Simulation summary

IrMnP (P-62m, No. 189)
functional: r2SCAN meta-GGA
electronic DOS in a window of about ±0.2 eV centered on the Fermi energy: 0.538 states/eV per atom
spin polarisation near the Fermi level: -14.42 %
isotropic shear modulus μ (Hill approximation): 42.92 GPa
VRH Young's modulus: 118.6 GPa
c11: 314.1 GPa
c12: 169.4 GPa

ordered FeS₀.₂₅Te₀.₇₅ (P4mm, No. 99), +4.5% (001) biaxial strain, out-of-plane dimension fixed
functional: MGGAC
electronic DOS in a window of about ±0.2 eV centered on the Fermi energy: 0.865 states/eV per atom
spin polarisation near the Fermi level: -32.37 %
maximum site-projected spin moment: 2.999 Bohr magnetons

NdTe3 (Cmcm)
functional: rev-vdW-DF2
electronic DOS in a window of about ±0.2 eV centered on the Fermi energy: 0.740 states/eV per atom
spin polarisation near the Fermi level: 61.99 %
maximum site-projected spin moment: 2.974 Bohr magnetons

Y₄SiSe₃ (I4/mmm, No. 139)
functional: DFT (PBEsol)
electronic DOS in a window of about ±0.2 eV centered on the Fermi energy: 0.335 states/eV per atom

Zn₂Pd (C2/m, No. 12)
functional: r2SCAN meta-GGA
electronic DOS in a window of about ±0.2 eV centered on the Fermi energy: 0.317 states/eV per atom

Pd₃SnTe₆ (R3m, No. 160)
functional: DFT (PBEsol)
electronic DOS in a window of about ±0.2 eV centered on the Fermi energy: 0.476 states/eV per atom

MoNb₂VSi₄ (Pmmm, No. 47), at a pressure of 12 GPa
functional: r2SCAN meta-GGA
electronic DOS in a window of about ±0.2 eV centered on the Fermi energy: 0.556 states/eV per atom

Sn₂Ti₅HfO (Cm, No. 8)
functional: DFT (PBEsol)
electronic DOS in a window of about ±0.2 eV centered on the Fermi energy: 0.939 states/eV per atom